First-principles data

Calculations on a Ga atom (neighbours O at 1.82, 1.83, 1.84 and 2.05 Å; nearest metal Ga at 3.01 Å; 2.62 Å from the defect) at an O vacancy (charge +2; the missing O was bonded to 2 Ga and 1 Zn; nearest metals Zn at 1.8 Å, Ga at 2.1 Å, Ga at 2.6 Å, Zn at 3.0 Å and Ga at 3.3 Å) in amorphous gallium-zinc oxide (2:1 Ga:Zn) with r2SCAN (remark: not checked against measurements; a learned potential made the glass; without the cell's charged background, about 0.2 eV higher per unit of positive charge; with the core hole its sign may differ) yield an initial-state Ga 1s binding-energy shift (relative to its element's mean in the defect-free film) of 0.41 eV and an initial-state Ga 1s binding-energy shift (relative to the same atom without the defect) of 0.56 eV.

With r2SCAN, we obtain for a Ga atom (bonded to 4 O; 3.59 Å from the defect) at an O vacancy holding two H (charge 0; as two H on metals; the missing O was bonded to 3 Ga; nearest metals Ga at 1.7 Å, Ga at 1.9 Å, Ga at 2.1 Å, Zn at 2.9 Å and Ga at 3.0 Å) in amorphous gallium-zinc oxide (5:1 Ga:Zn) (remark: not checked against measurements; a learned potential made the glass; with the core hole its sign may differ) an initial-state Ga 1s binding-energy shift (relative to its element's mean in the defect-free film) of 0.09 eV and an initial-state Ga 1s binding-energy shift (relative to the same atom without the defect) of -0.14 eV.

Calculations on a Ga atom (bonded to 4 O; 2.14 Å from the defect) at an O vacancy with two H 3.9 and 4.1 Å away (charge 0; as two H on metals; the missing O was bonded to 3 Ga; the metals nearest to the vacant site are Ga at 2.1 Å, Ga at 2.1 Å, Ga at 2.8 Å, Ga at 2.9 Å and Ga at 2.9 Å) in amorphous In-Ga oxide (In:Ga = 1:5) with r2SCAN (remark: not checked against measurements; a learned potential made the glass; includes a lasting rearrangement of the glass; with the core hole its sign may differ) yield an initial-state Ga 1s binding-energy shift (relative to its element's mean in the defect-free film) of 0.86 eV and an initial-state Ga 1s binding-energy shift (relative to the same atom without the defect) of 0.31 eV.

Calculations on a Ga atom (neighbours O at 1.84, 1.85 and 1.85 Å; H at 1.56 Å; nearest metal Ga at 2.96 Å; 1.56 Å from the defect) at interstitial H (charge -1; as H on metal; nearest metals Ga at 1.6 Å, Zn at 1.8 Å, Ga at 3.1 Å, In at 3.2 Å and Ga at 3.3 Å) in amorphous In-Ga-Zn oxide (In:Ga:Zn = 1:3:2) with r2SCAN (remark: not checked against measurements; a learned potential made the glass; usually not the lowest form at this charge; without the cell's charged background, about 0.2 eV higher per unit of positive charge; with the core hole its sign may differ) yield an initial-state Ga 1s binding-energy shift (relative to its element's mean in the defect-free film) of 0.11 eV and an initial-state Ga 1s binding-energy shift (relative to the same atom without the defect) of 0.28 eV.

Calculations on a Ga atom (bonded to 4 O; 3.07 Å from the defect) at an O vacancy with one H 2.6 Å away (charge -1; as H on metal; the missing O was bonded to 1 Ga and 2 Zn; the metals nearest to the vacant site are Zn at 1.4 Å, Zn at 1.5 Å, Zn at 1.8 Å, Ga at 2.5 Å and Zn at 2.9 Å) in amorphous Ga-Zn oxide (Ga:Zn = 1:5) with r2SCAN (remark: not checked against measurements; a learned potential made the glass; it may ionize in a larger cell; metals trap two of the electrons, and in HSE06 such forms are almost never as stable as charge +1; without the cell's charged background, about 0.2 eV higher per unit of positive charge; with the core hole its sign may differ) yield an initial-state Ga 1s binding-energy shift (relative to its element's mean in the defect-free film) of -0.07 eV and an initial-state Ga 1s binding-energy shift (relative to the same atom without the defect) of -0.10 eV.